Simulation summary

Task: estimate the r2SCAN result for IrCo<sub>2</sub>Ni (space group P4/mmm, no. 123) (external pressure of 16 GPa).
Answer: mean density of states in a window of roughly ±0.2 eV centred on E<sub>F</sub> 1.059 states/eV per atom, average band velocity magnitude at E<sub>F</sub> 3.128 10⁵ m/s, spin polarization P close to the Fermi level -51.17 % and highest spin moment of any atom 1.973 μB

Q: What does HSE06@PBE give for YBiGa<sub>2</sub>O<sub>6</sub> (space group R3, no. 146)?
A: The calculated smallest direct gap is 4.420 eV.

Task: estimate the PBEsol result for M'-lutetium orthotantalate (space group P2/c, no. 13) (biaxial ε<sub>∥</sub> = +3%, (001) plane).
Answer: CBM effective mass 2.33 m0

Q: What does r2SCAN give for trizinc diphosphide (space group Ia-3, no. 206)?
A: The hole effective mass (harmonic mean over directions) is 0.235 m0.

Q: What does r2SCAN give for Al3As2Sb (space group Cm) (remark: doubtful)?
A: The hole effective mass (harmonic mean over directions) is 0.395 m0.

Q: What does LDA give for VNbO<sub>4</sub> (space group Pmma, no. 51) (-1.5% uniaxial deformation along [010])?
A: The calculated band gap is 0.00 eV.

Task: estimate the PBEsol result for SrPbRu<sub>2</sub>O<sub>6</sub> (space group I-42m, no. 121) (ε<sub>biax</sub> = +1% in the (110) plane, all other strains zero).
Answer: magnetic moment 0.32 Bohr magnetons per atom

Task: estimate the PBE result for a sheet of WS2 (+1% biaxial strain in its plane).
Answer: strain-induced change in total energy 2.775 meV atom⁻¹ and average in-plane stress σ<sub>2D</sub> (+ tensile, − compressive) 1.527 N/m

Q: What does PBEsol give for a two-dimensional structure of SrZrTe<sub>6</sub> (isotropic in-plane strain of +2.4%) (remark: doubtful)?
A: The strain-induced change in total energy is 14.63 meV atom⁻¹.

Q: What does PBE give for NiTaO<sub>4</sub> (space group Cmmm, no. 65)?
A: The mass density is 7.651 g/cm³, the mean nearest-neighbor separation is 1.965 angstrom, the unit-cell parameter a is 6.436 angstrom, the cell length b is 6.784 angstrom, the cell length c is 3.018 angstrom and the avg. NN distance at the Ni site (6 neighbors) is 1.988 angstrom.

Task: estimate the PBEsol result for WMoS<sub>6</sub> (space group P2<sub>1</sub>, no. 4).
Answer: ΔE<sub>f</sub> -0.36 eV per atom

Task: estimate the PET-MAD-S 1.6 (machine-learned potential) result for Ge<sub>2</sub>BiSbTe<sub>5</sub> (space group P1, no. 1) (ordered, space group P1, 67% unlike pairs).
Answer: cell volume per atom 32.9 Å³ per atom

Q: What does PBEsol give for CaMnPb (space group P4/nmm, no. 129) (remark: not the ground state)?
A: The magnetic moment is 1.29 Bohr magnetons per atom.

Task: estimate the r2SCAN result for CsV<sub>3</sub>SbO<sub>9</sub> (space group Pmn2<sub>1</sub>, no. 31).
Answer: magnetic moment 0.21 Bohr magnetons per atom

Q: What does PBEsol give for Sr<sub>2</sub>SnZrO<sub>6</sub> (space group P4/mmm, no. 123)?
A: The unit-cell parameter a is 5.768 angstrom, the cell length c is 4.108 angstrom, the mass density is 5.845 g/cm³, the mean nearest-neighbor separation is 2.207 angstrom, the smallest first-neighbour distance of oxygen is 2.028 angstrom and the maximum distance from O to its first-shell neighbors is 2.054 angstrom.

Task: estimate the r2SCAN+rVV10 result for Ge3C (space group C2/m) (+1% biaxial strain in the (010) plane).
Answer: mean density of states in a window of roughly ±0.2 eV centred on E<sub>F</sub> 0.050 states/eV per atom

Q: What does LAK give for AgInNCl (space group R3m, no. 160) (remark: doubtful: the gap is so narrow that the bands may be inverted)?
A: The hole effective mass (harmonic mean over directions) is 0.141 m0.

Task: estimate the PET-MAD-S 1.6 (machine-learned potential) result for tantalum tetratelluride (space group P4/mcc, no. 124) (ε<sub>biax</sub> = -3.6% in the (001) plane, all other strains zero).
Answer: strain-induced change in total energy 21.98 meV atom⁻¹ and average in-plane stress (tensile positive) -3.587 GPa

Q: What does PBEsol give for PbZnS<sub>2</sub> (space group Cm, no. 8) (biaxial ε<sub>∥</sub> = +0.75%, (010) plane)?
A: The calculated band gap is 0.99 eV.

Q: What does PW91 give for Au<sub>4</sub>Li (space group R-3m, no. 166) (biaxial ε<sub>∥</sub> = -1.5%, (0001) plane)?
A: The mean density of states in a window of roughly ±0.2 eV centred on E<sub>F</sub> is 0.273 states/eV per atom.

Task: estimate the PET-MAD-S 1.6 (machine-learned potential) result for Cs<sub>2</sub>SnBrI<sub>5</sub> (space group I4mm, no. 107) (biaxial ε<sub>∥</sub> = -1.2%, (001) plane).
Answer: strain-induced change in total energy 0.475 meV atom⁻¹ and average in-plane stress (tensile positive) -0.166 GPa

As measured, AlN (wurtzite, P63mc) at ambient pressure has a band gap of 6.0 eV (300 K).
Task: estimate the PBE0+D3(BJ) result for AlN (space group Fm-3m) (at 1.5 GPa).
Answer: calculated band gap 6.86 eV

Q: What does SevenNet-l3i5 (machine-learned potential) give for Sc<sub>4</sub>HfZrSi<sub>2</sub>O<sub>14</sub> (space group Cm, no. 8) (remark: without LO-TO splitting)?
A: The highest phonon wavenumber at q = 0 (without LO–TO splitting) is 1005 cm^-1.

Q: What does PBEsol give for Sr<sub>3</sub>ZrSn<sub>2</sub>O<sub>9</sub> (space group Cmmm, no. 65) (biaxial ε<sub>∥</sub> = +2%, (010) plane)?
A: The average in-plane stress (tensile positive) is 5.608 GPa.